Calculations on alpha-perfluoromethane (C2/c) (at 2 GPa) with DD-r²SCANH yield a calculated direct gap E_g,dir of 17.40 eV.
Calculations on MgCs2H4 (I4/mmm) (ε_biax = +2.4% in the (100) plane, all other strains zero) with DFT (PBEsol) yield a calculated direct gap E_g,dir of 3.041 eV.
Calculations on InZn2AgO4 (I-42m) (-1% strain applied along the [110] axis) with r²SCANh yield a calculated direct gap E_g,dir of 0.888 eV, a strain energy E_s of 0.340 meV/atom and a uniaxial stress (+ tensile, − compressive) of -0.792 GPa.
Calculations on ZnBe3S2Se2 (R3m) (biaxially strained by -1.5% in the (0001) plane) with hybrid DFT (HSE06) yield a calculated direct gap E_g,dir of 3.666 eV.